{"formula": "monoclinic gallium indium nitride (Ga5InN6)", "sg": "No. 8", "xc": "PET-MAD-S 1.6 (machine-learned potential)", "volume per atom [Å³/atom]": 12.0}
{"formula": "tetragonal HfZr2GeO8", "sg": "No. 115", "case": "under 16 GPa", "xc": "SevenNet-l3i5 (machine-learned potential)", "volume per atom [Å³/atom]": 10.4}
{"formula": "orthorhombic titanium vanadium oxide (TiVO4)", "sg": "No. 65", "xc": "PET-OMat-S (machine-learned potential)", "volume per atom [Å³/atom]": 10.5}
{"formula": "Ni2InSb", "sg": "Immm", "xc": "DFT (PBE)", "volume per atom [Å³/atom]": 16.5}